Simulation summary

a-SiO2 with 4.1 OH/nm², etch step (*O)2SiF2 + HF(g) + NH3(g) → (*O)SiF3 + *OH + NH3(g) (HF breaking the Si-O back bond, with NH3 as the proton's relay), at a site where one Si atom starts bonded to F at 1.58, F at 1.58, O at 1.59, O at 1.61 Å, 1.45 nm² cell | ωB97M-V//r2SCAN+rVV10 (remark: not checked against measurements; a proton is already shared or passed in the adsorbed state; one patch of a glass that a learned potential made; one site of one small amorphous model; the reference surface relaxed to a lower form; the surface is metastable, as it has a lower form) | co-adsorption energy of both molecules before reaction (negative if bound): -1.41 eV
NH2/NH-terminated β-Si3N4(0001) (6.0 and 6.0 nm⁻², respectively), etch step (*N)2(*NH)Si(NH2) + HF(g) + HF(g) → (*N)(*NH)SiF(NH2) + *NH + HF(g) (HF breaking the Si-N back bond (to *N), with a second HF as the proton's relay), 1.50 nm² cell | RPBE//r2SCAN+rVV10 (remark: not checked against measurements; a proton is already shared or passed in the adsorbed state) | co-adsorption energy of both molecules before reaction (negative if bound): -0.86 eV
Si0.5Ge0.5(100), with OH on each dimer's Si and H on its Ge, on alternate sides of the row, etch step (*GeH)(*Si)2Si(OH) + HF(g) + H2O(g) → (*GeH)(*Si)2SiF + H2O(g) + H2O(g) (HF replacing OH, with H2O as the proton's relay), at the Si that starts bonded to O at 1.66, Si at 2.35, Si at 2.36 and Ge at 2.47 Å, whose 1.66 Å bond breaks, 1.22 nm² cell | HSE06-D3(BJ)//r2SCAN+rVV10 (remark: not checked against measurements; one random arrangement of the alloy) | co-adsorption energy of both molecules before reaction (negative if bound): -1.27 eV | reaction energy (from the separated reactants to the separated products): -0.34 eV | reaction energy (from the separated reactants to the adsorbed products, before desorption): -1.14 eV | desorption energy of both gaseous products: 0.80 eV